DFT results

| compound | space group | system | theory | remark | εzz (z normal to the (001) plane) [%] |
|---|---|---|---|---|---|
| tetragonal yttrium dicarbide | - | under biaxial strain of +2% in the (001) plane | r2SCAN meta-GGA | - | -0.207 |
| MgBi2O6 | P42/mnm | -1% biaxial strain in the (001) plane | r2SCAN meta-GGA | - | 0.729 |
| digallium pentatelluride | I4/m | under biaxial strain of -2.4% in the (001) plane | r2SCAN meta-GGA | - | 0.729 |
| V4CrFe | P4/mmm | under biaxial strain of +2% in the (001) plane | r2SCAN meta-GGA | - | -1.432 |
| NaAg4Br5 | I4/mmm | -1.6% biaxial strain in the (001) plane | HSE06 hybrid DFT | - | 1.750 |
| LiCu2BiS4 | I-42m | under biaxial strain of -1.5% in the (001) plane | r2SCAN meta-GGA | - | 1.904 |
| Rh5Zn | P4/mmm | under biaxial strain of +2.4% in the (001) plane | r2SCAN meta-GGA | - | -2.905 |
| Cs2MoF5 | P4/mmm | under biaxial strain of -1.5% in the (001) plane | HSE06 hybrid DFT | not the ground state | 0.315 |
| SnSi7 | P-4m2 | under biaxial strain of +2.4% in the (001) plane | r2SCAN meta-GGA | - | -1.843 |
| iron palladium | I41/amd | under biaxial strain of +1% in the (001) plane | r2SCAN meta-GGA | - | -1.307 |
| YSc2InN4 | P4/mmm | -1% biaxial strain in the (001) plane | r2SCAN meta-GGA | - | 0.660 |
| Ir2PtNi | I-4m2 | -0.75% biaxial strain in the (001) plane | r2SCAN meta-GGA | - | 0.707 |
| Rh2PdAuNi4Ge4 | I4mm | under biaxial strain of -0.8% in the (001) plane | r2SCAN meta-GGA | - | 0.765 |
| AlB2N3 | I-4m2 | under biaxial strain of +1% in the (001) plane | r2SCAN meta-GGA | - | -0.557 |
| HfRuCuSi2 | I-4m2 | under biaxial strain of +0.75% in the (001) plane | r2SCAN meta-GGA | - | -0.772 |
| MoSbBi | I4/mmm | under biaxial strain of +0.5% in the (001) plane | r2SCAN+D3(BJ) | - | -0.652 |